compound, space group, theory, result
CoSi3Y, No. 65, r2SCAN meta-GGA, "electrons per atom (filled shells, Y 4d) 2.3; band centre from the Fermi level (filled shells, Y 4d) -2.83 eV; electrons per atom (filled shells, Co 3d) 8.1; band centre from the Fermi level (filled shells, Co 3d) -1.92 eV; electrons per atom (filled shells, Si 3p) 2.8; band centre from the Fermi level (filled shells, Si 3p) -3.57 eV"
FMgMn5O7, No. 160, r²SCAN+U shifted to the HSE06 gap, calculated onset above band gap 0.11 eV; onset of direct absorption at 10 per μm 3.05 eV; direct absorption at 589 nm 0.00 per μm; efficiency of an ideal solar cell 0.5 μm thick by direct absorption 10.2 %
Bi2Hf3NiZr3, No. 189, r2SCAN meta-GGA, resistivity times mean free path along worst axis 93.8 ×10⁻¹⁶ Ω m²
CaRh6Se8, No. 148, r2SCAN meta-GGA, plasma frequency 1.73 eV; rms Fermi velocity 2.08 ×10⁵ m/s; resistivity times mean free path 36.4 ×10⁻¹⁶ Ω m²; lowest plasma frequency 1.52 eV; highest plasma frequency 1.83 eV; resistivity times mean free path along best axis 34.0 ×10⁻¹⁶ Ω m²